Relaxed structures from a DFT study of the reaction Si-O + H2S → Si-SH + H-O of one molecule with one Si-O bond in amorphous SiOCN with 11% H (modelled as Si40O40N18C10H14)

They can include metastable forms, forms that only their symmetry keeps from distorting, and reference structures, such as a clean host or a free molecule. Many lattices were held, and may come from another functional. Learned potentials proposed many of the starting structures, and made any amorphous part.

A cell of the film with the gas or its products, at a minimum along the reaction's path (10 C, 16 H, 18 N, 40 O, 1 S and 40 Si atoms), relaxed in r2SCAN+rVV10:
125
Lattice="11.6475 0.0188 0.1176 0.0186 11.5256 -0.0268 0.1177 -0.0266 11.4698" pbc="T T T"
H 6.191 3.127 0.237
O 0.083 4.16 0.272
Si 7.389 5.074 0.329
N 4.034 5.818 0.324
Si 5.19 7.11 0.544
O 7.388 9.331 0.649
C 9.258 5.147 0.662
O 11.546 6.958 0.664
Si 8 7.84 0.685
Si 10.278 3.601 0.879
N 6.803 6.596 0.939
Si 8.038 10.822 0.882
O 11.652 0.827 0.959
N 6.549 3.69 1.016
H 3.663 8.918 0.96
Si 11.154 10.824 1.224
C 4.377 8.394 1.603
O 1.743 5.309 1.738
Si 3.354 5.161 1.777
N 9.557 10.527 1.778
H 5.098 9.154 1.914
O 7.113 0.084 1.997
Si 0.663 6.532 1.97
O 3.962 3.678 2.056
N 9.003 7.703 2.054
O 0.615 10.284 2.134
Si 9.351 6.039 2.309
Si 5.549 3.373 2.402
H 11.266 2.25 2.681
C 10.524 3.058 2.7
N 1.631 7.809 2.748
Si 9.445 9.154 2.846
O 5.61 1.863 3.009
O 3.79 6.111 3.021
Si 3.388 7.705 2.995
H 9.595 2.607 3.082
O 8.273 5.214 3.202
C 10.921 6.038 3.201
Si 0.772 9.205 3.309
Si 6.328 0.429 3.377
O 5.926 4.422 3.587
O 5.275 10.721 3.609
N 10.807 8.819 3.84
O 8.19 9.355 3.865
Si 11.031 4.378 3.98
Si 7.014 5.436 4.182
O 6.632 7.029 4.207
H 1.728 3.88 4.444
N 3.821 8.387 4.502
O 1.504 9.995 4.511
Si 10.599 7.275 4.577
H 8.412 0.366 4.659
N 0.87 4.334 4.74
C 7.373 0.592 4.94
Si 7.642 8.175 4.859
Si 4.866 9.739 4.855
H 4.354 4.621 4.954
H 7.367 1.642 5.271
O 9.997 4.509 5.27
N 9.04 7.158 5.366
H 4.899 2.859 5.575
O 0.089 6.927 5.552
O 7.458 5.023 5.707
O 2.541 6.205 5.763
Si 1.034 5.628 5.859
C 6.494 9.272 5.865
N 3.844 10.621 5.943
S 4.149 3.873 6.04
Si 3.272 7.619 5.988
Si 2.156 10.222 5.958
Si 8.986 5.495 6.081
Si 6.998 11.072 6.431
O 4.65 7.264 6.733
O 1.303 11.408 6.721
N 2.255 8.717 6.867
Si 5.873 8.211 7.228
O 5.7 0.25 7.273
H 3.544 1.939 7.429
O 0.621 5.242 7.374
Si 4.472 10.759 7.556
O 8.117 11.1 7.601
N 9.481 5.274 7.713
H 2.214 3.027 7.848
O 6.792 7.09 8.027
Si 1.719 0.578 8.2
C 2.749 2.125 8.16
N 5.243 9.368 8.293
H 8.868 5.747 8.382
Si 11.015 5.007 8.487
Si 2.239 9.143 8.533
C 3.02 10.867 8.706
O 9.457 1.463 8.821
O 0.686 9.259 8.947
O 4.619 5.78 9.027
Si 8.8 11.489 9.016
O 9.917 10.316 9.129
N 11.503 3.513 9.269
Si 6.131 6.361 9.346
C 0.357 0.605 9.522
H 7.249 4.33 9.511
O 3.129 8.238 9.572
Si 10.699 2.041 9.698
O 11.008 6.065 9.737
Si 4.685 8.8 9.789
Si 11.394 10.398 9.75
Si 3.44 2.343 9.878
O 2.16 4.977 10.025
N 7.127 5.169 10.082
O 4.369 3.601 10.216
Si 3.784 5.12 10.251
O 4.391 1.108 10.36
Si 1.063 3.827 10.418
N 5.703 7.637 10.421
Si 3.645 11.206 10.394
H 6.851 11.285 10.536
C 7.873 0.105 10.697
O 4.674 10.059 10.835
H 7.793 1.184 10.886
N 2.004 2.449 10.87
O 9.187 7.555 10.921
Si 1.236 0.941 11.127
O 10.048 2.395 11.212
Si 10.384 6.431 11.184
O 11.367 9.979 11.309
O 2.411 11.355 11.435

A cell of the film with the gas or its products, at a minimum along the reaction's path (10 C, 16 H, 18 N, 40 O, 1 S and 40 Si atoms), relaxed in r2SCAN+rVV10:
125
Lattice="11.6475 0.0188 0.1176 0.0186 11.5256 -0.0268 0.1177 -0.0266 11.4698" pbc="T T T"
O 2.366 11.459 0.013
O 0.131 4.205 0.33
H 6.238 3.176 0.367
Si 7.426 5.131 0.409
N 4.075 5.877 0.373
Si 5.229 7.173 0.604
C 9.297 5.195 0.734
O 11.587 7.003 0.732
O 7.431 9.386 0.719
Si 8.038 7.892 0.755
O 0.061 0.854 0.874
Si 10.324 3.647 0.942
Si 8.091 10.874 0.939
N 6.837 6.656 1.01
H 3.681 8.966 0.998
N 6.592 3.764 1.131
Si 11.214 10.87 1.265
C 4.403 8.461 1.647
Si 3.401 5.222 1.825
O 1.787 5.345 1.809
N 9.616 10.566 1.822
H 5.117 9.232 1.948
Si 0.701 6.57 2.034
O 7.175 0.143 2.056
O 4.012 3.74 2.125
N 9.041 7.744 2.121
O 0.671 10.318 2.177
Si 9.375 6.077 2.388
Si 5.596 3.435 2.518
H 2.524 0.542 2.74
H 11.299 2.299 2.763
C 10.556 3.107 2.763
N 1.674 7.843 2.804
Si 9.493 9.2 2.898
Si 3.433 7.759 3.047
O 5.646 1.903 3.062
H 9.619 2.666 3.139
O 3.848 6.171 3.059
H 2.865 2.381 3.198
O 8.279 5.257 3.275
C 10.957 6.079 3.268
Si 6.377 0.476 3.435
Si 0.816 9.239 3.359
S 2.131 1.378 3.714
O 5.339 10.753 3.657
O 5.919 4.442 3.756
N 10.854 8.865 3.89
O 8.242 9.405 3.922
Si 11.072 4.42 4.05
H 1.784 4.139 4.335
Si 7.029 5.477 4.278
O 6.676 7.077 4.286
Si 10.652 7.325 4.638
N 3.878 8.422 4.556
O 1.554 10.01 4.565
H 8.465 0.436 4.712
N 0.922 4.382 4.814
Si 7.696 8.224 4.919
Si 4.927 9.776 4.909
C 7.423 0.646 4.994
H 7.397 1.695 5.328
O 10.05 4.557 5.35
N 9.095 7.207 5.428
O 0.163 7.003 5.602
O 7.501 5.081 5.8
O 2.618 6.211 5.835
Si 1.088 5.691 5.923
C 6.554 9.321 5.925
Si 3.341 7.639 6.042
Si 2.222 10.257 6.002
N 3.908 10.653 5.996
Si 9.034 5.55 6.151
Si 7.055 11.123 6.484
O 4.725 7.3 6.783
O 1.359 11.439 6.762
N 2.327 8.749 6.919
O 5.76 0.299 7.328
Si 5.934 8.26 7.287
H 3.597 2.1 7.388
O 0.652 5.31 7.431
Si 4.532 10.809 7.602
O 8.176 11.152 7.653
N 9.522 5.338 7.784
H 2.229 3.121 7.875
C 2.807 2.227 8.143
O 6.854 7.147 8.1
Si 1.787 0.65 8.215
N 5.297 9.418 8.348
H 8.91 5.82 8.447
Si 11.054 5.071 8.552
Si 2.299 9.201 8.577
C 3.078 10.934 8.743
O 9.508 1.519 8.876
O 0.744 9.319 8.98
Si 8.836 0.016 9.096
O 4.668 5.85 9.077
O 9.977 10.374 9.181
N 11.547 3.575 9.323
Si 6.182 6.422 9.415
C 0.424 0.669 9.553
H 7.293 4.385 9.591
O 3.182 8.313 9.638
Si 10.751 2.098 9.749
O 11.047 6.12 9.809
Si 4.741 8.867 9.848
Si 11.459 10.459 9.787
Si 3.49 2.418 9.88
O 2.2 5.047 10.079
O 4.414 3.672 10.245
N 7.16 5.221 10.163
Si 3.826 5.188 10.298
O 4.444 1.185 10.364
Si 3.707 11.28 10.426
Si 1.108 3.89 10.469
N 5.751 7.699 10.486
H 6.906 11.332 10.587
C 7.927 0.153 10.75
H 7.844 1.232 10.938
N 2.06 2.51 10.888
O 4.738 10.138 10.88
O 9.226 7.607 10.99
Si 1.294 1.002 11.162
O 10.1 2.447 11.265
Si 10.42 6.482 11.257
O 11.439 10.034 11.346

A cell of the film after the reaction (10 C, 16 H, 18 N, 40 O, 1 S and 40 Si atoms), relaxed in r2SCAN+rVV10:
125
Lattice="11.6475 0.0188 0.1176 0.0186 11.5256 -0.0268 0.1177 -0.0266 11.4698" pbc="T T T"
O 2.305 11.424 -0.001
O 0.17 4.159 0.277
N 3.964 5.73 0.304
Si 7.503 5.036 0.386
Si 5.146 6.953 0.582
C 9.345 5.207 0.715
O 11.478 7.143 0.719
Si 7.931 7.816 0.773
O 7.329 9.317 0.762
O 11.646 0.864 0.946
Si 10.361 3.655 0.918
Si 8.023 10.799 0.933
N 6.786 6.504 1.014
H 3.751 8.848 1.049
H 7.709 2.811 1.137
Si 11.172 10.859 1.242
N 7.067 3.589 1.275
O 1.768 5.617 1.581
Si 3.211 4.822 1.71
C 4.401 8.237 1.685
O 4.55 3.865 1.809
N 9.57 10.517 1.777
Si 0.636 6.665 1.976
H 5.175 8.922 2.046
O 7.158 0.101 2.071
N 8.961 7.713 2.129
O 0.619 10.364 2.193
S 2.092 3.029 2.358
Si 9.373 6.066 2.377
Si 5.879 3.391 2.502
H 3.111 2.18 2.55
H 11.078 2.219 2.829
C 10.472 3.127 2.762
N 1.626 7.877 2.816
Si 9.449 9.174 2.878
H 9.454 2.86 3.088
O 3.648 5.922 3.101
Si 3.338 7.663 3.051
O 5.789 1.907 3.171
O 8.32 5.249 3.316
C 10.952 6.09 3.25
Si 0.78 9.278 3.359
Si 6.413 0.412 3.481
H 4.434 5.59 3.599
O 5.33 10.715 3.683
O 5.921 4.494 3.771
N 10.82 8.866 3.87
O 8.213 9.4 3.923
Si 11.048 4.429 4.053
Si 7.075 5.487 4.302
O 6.669 7.07 4.276
H 1.696 4.001 4.402
N 3.863 8.312 4.544
Si 10.64 7.324 4.627
O 1.557 10.019 4.55
H 8.489 0.311 4.788
N 0.858 4.363 4.86
Si 7.686 8.219 4.927
Si 4.905 9.702 4.909
C 7.448 0.558 5.041
O 10.018 4.587 5.349
H 7.443 1.61 5.362
N 9.085 7.217 5.435
O 0.156 7.006 5.587
O 7.488 5.1 5.834
O 2.598 6.15 5.843
Si 1.047 5.674 5.937
C 6.522 9.268 5.943
Si 2.187 10.194 6.008
N 3.876 10.568 5.995
Si 3.312 7.579 6.06
Si 9.024 5.569 6.175
Si 7.018 11.057 6.515
O 1.311 11.372 6.742
O 4.707 7.248 6.782
N 2.28 8.682 6.91
O 5.709 0.228 7.338
H 3.545 1.96 7.274
Si 5.913 8.201 7.31
O 0.608 5.344 7.453
Si 4.487 10.729 7.617
O 8.127 11.069 7.689
H 2.223 3.029 7.789
N 9.483 5.337 7.801
C 2.785 2.122 8.05
O 6.844 7.101 8.12
Si 1.732 0.582 8.195
N 5.253 9.344 8.375
H 8.835 5.752 8.473
Si 11.01 5.075 8.562
Si 2.238 9.127 8.575
C 3.015 10.853 8.736
O 9.426 1.464 8.907
O 4.667 5.786 9.017
O 0.678 9.262 8.956
Si 8.791 11.481 9.102
O 9.912 10.316 9.233
N 11.476 3.55 9.284
Si 6.164 6.342 9.418
C 0.36 0.625 9.521
H 7.122 4.241 9.639
O 3.12 8.22 9.618
Si 10.688 2.071 9.735
Si 3.479 2.327 9.776
O 11.015 6.132 9.812
Si 11.414 10.413 9.783
O 2.171 4.975 9.936
Si 4.677 8.765 9.867
O 4.392 3.591 10.091
Si 3.793 5.099 10.21
N 7.13 5.118 10.164
O 4.405 1.089 10.309
Si 1.092 3.835 10.377
Si 3.645 11.203 10.422
N 5.696 7.596 10.508
H 6.83 11.188 10.568
N 2.029 2.445 10.739
C 7.826 0.068 10.752
H 7.665 1.14 10.926
O 4.634 10.031 10.907
O 9.107 7.581 10.982
Si 1.25 0.972 11.123
Si 10.37 6.527 11.239
O 10.054 2.455 11.259
O 11.447 9.997 11.344
